Computed values

compound  symmetry  theory  result
LaY3B4O12  R32, no. 155  r²SCAN  bandgap pressure coefficient α_P 55.6 meV/GPa; computed derivative of the band gap with respect to ln V -7.37 eV; computed hydrostatic deformation potential of the lowest direct gap (dE/d ln V) -7.37 eV; bulk modulus 133 GPa
PaTh3Se4  I4/mmm, no. 139  r²SCAN+rVV10  real part of the dielectric function at 633 nm -10; imaginary part of the dielectric function at 633 nm 8.0
KSr2InBr6  R3  r²SCAN+rVV10 shifted to the HSE06 gap  n(E ⊥ c) at 589 nm 1.84; index of refraction along c at a wavelength of 589 nm 1.82
ordered W0.5Mo0.5Se2  P-6m2, no. 187  r²SCAN shifted to the HSE06 gap + SOC  n(E ⊥ c) at 589 nm 4.65; index of refraction along c at a wavelength of 589 nm 3.34
YPt2Al  P63/mmc  r²SCAN  interband ε_2 at 0.5 eV 66; interband ε_2 at 0.75 eV 58; interband ε_2 at 1 eV 33; interband ε_2 at 1.25 eV 21; interband ε_2 at 1.5 eV 19; interband ε_2 at 2 eV 11
In3AgY2  Pmm2, no. 25  r²SCAN  shear modulus 41.1 GPa; modulus of elasticity 103 GPa; Poisson's ratio (μ) 0.25; volumetric mass density 7.15 g/cc; bulk modulus 67.7 GPa; A_U 0.18
C10H9ClO3  P-1, no. 2  r²SCAN+rVV10  C45 -1.1 GPa; C46 -0.5 GPa; C56 -2.5 GPa
ZnLi2GeBr6  P1, no. 1  HSE06  computed E_g 3.97 eV
Ca6GeSi2  Immm  r²SCAN  DOS at E_F 0.16 per eV per atom
CoAgTlCl4  I-4, no. 82  r²SCAN+U+rVV10 shifted to the HSE06 gap  n(E ⊥ c) at 589 nm 1.92; index of refraction along c at a wavelength of 589 nm 1.81
SrCaCu2O4  Amm2  r²SCAN  net magnetization 0.00 μ_B/atom
Fr3Te2Se2  P-1, no. 2  r²SCAN+rVV10  DOS at E_F 0.60 per eV per atom